Crystal  Space group  Theory  Remark  Result
RbYRuH6  F-43m  DFT-r2SCAN  doubtful  hole effective mass (harmonic mean over directions) 5.729 m_0
SrCaNBr  P-3m1  DFT-r2SCAN  doubtful  hole effective mass (harmonic mean over directions) 4.571 m_0
TiP2O6F2  P-3  r2SCAN+D3(BJ)  doubtful: two programs disagree under rVV10  hole effective mass (harmonic mean over directions) 3.664 m_0
ZrSn3S7Se  P3m1  r2SCAN+D3(BJ)  -  hole effective mass (harmonic mean over directions) 0.570 m_0
ordered ZnS0.2Se0.6Te0.2  R3m  DFT-PBEsol  -  hole effective mass (harmonic mean over directions) 0.246 m_0
HgScOSe  C2/m  DFT (LDA)  -  hole effective mass (harmonic mean over directions) 0.569 m_0
NaAgTiF6  P312  DFT-r2SCAN  doubtful  hole effective mass (harmonic mean over directions) 8.621 m_0
Mo3S2Se3Te  Cm  rVV10  -  hole effective mass (harmonic mean over directions) 0.977 m_0
MgZn5S2Te4  Cm  rMGGAC  doubtful  hole effective mass (harmonic mean over directions) 0.372 m_0
ordered CdSi0.5Ge0.5P2  I-4  OFR2  -  hole effective mass (harmonic mean over directions) 0.254 m_0
Sc2Hf2O7  C2/m  r2SCAN+D3(BJ)-ATM  -  hole effective mass (harmonic mean over directions) 2.026 m_0
Cs2Ag2ZrS4  C222  DFT (LDA)  -  hole effective mass (harmonic mean over directions) 0.874 m_0
NaBGeO4  I-4  DFT-r2SCAN  -  hole effective mass (harmonic mean over directions) 2.520 m_0
ordered BaAcO2I0.5Br0.5  Amm2  DFT-PBEsol  doubtful  hole effective mass (harmonic mean over directions) 1.752 m_0
Ca2HfS4  I4/mmm  DFT-r2SCAN  -  hole effective mass (harmonic mean over directions) 0.715 m_0
AlNbO4  P2/c  DFT-r2SCAN  doubtful  hole effective mass (harmonic mean over directions) 2.017 m_0
BaB2ZrS3O3  P1  DFT-HSE06  doubtful  hole effective mass (harmonic mean over directions) 2.778 m_0
BaCu2TiS3Se  P1  DFT-PBEsol  -  hole effective mass (harmonic mean over directions) 0.556 m_0; G_VRH 21.18 GPa; Hill-averaged Young's modulus 55.30 GPa; Poisson's ratio (Voigt–Reuss–Hill average) 0.305; isotropic aggregate VP 4.105 km s⁻¹
KRb3Tl4S4  P3m1  BEEF-vdW  -  hole effective mass (harmonic mean over directions) 1.498 m_0; mixing enthalpy with respect to P3m1 RbTlS and P3m1 KTlS 0.585 meV per atom
LiScSn2O6  R3  DFT-PBEsol  doubtful  hole effective mass (harmonic mean over directions) 3.522 m_0
Mg2Hg2SeS3  Pm  MN15-L  doubtful  hole effective mass (harmonic mean over directions) 0.669 m_0
Ba3CaFe2O9  P-3m1  DFT-r2SCAN  not the ground state; doubtful  hole effective mass (harmonic mean over directions) 1.430 m_0
AgCuAl2Se4  I-4  vdW-DF2  -  hole effective mass (harmonic mean over directions) 0.333 m_0; G_VRH 20.16 GPa; Hill-averaged Young's modulus 53.04 GPa; C11 66.00 GPa; C12 37.78 GPa
RbBiOTe  R3m  DFT-r2SCAN  doubtful  hole effective mass (harmonic mean over directions) 0.281 m_0